First-principles data

With DFT-PBE, we obtain for stishovite (silica) (space group P4₂/mnm) (+1.2% shear strain between [001] and [100]) a mean distance to the nearest neighbour of 1.769 Å, a shortest distance from Si to its first shell of neighbours of 1.769 Å and a longest distance from Si to its first shell of neighbours of 1.837 Å.